Simulation summary

CaMgPt<sub>2</sub>Al (space group I-4m2, No. 119) | HSE06 | electronic density of states near the Fermi level (within about 0.2 eV): 0.338 states/eV per atom
6R-TaSe2 (space group R3m), Mg substituting for Ta (site 1 of 2), 1 in 8 | r²SCAN+D3(BJ) | unit-cell parameter a: 3.508 angstrom | lattice parameter c: 37.76 angstrom | average of the 6 shortest interatomic distances from the doping site: 2.607 angstrom | relative change in mean atomic volume: 2.190 %
Pd2AgSe4 (space group I41/amd), Cu substituting for Ag, 1 in 4 | r2SCAN | electronic density of states near the Fermi level (within about 0.4 eV): 0.480 states/eV per atom
Y<sub>5</sub>SbBi<sub>4</sub> (space group Immm, No. 71), neutral vacant bismuth site (site 2 of 2), 30-atom simulation cell | PBEsol | electronic density of states near the Fermi level (within about 0.4 eV): 0.273 states/eV per atom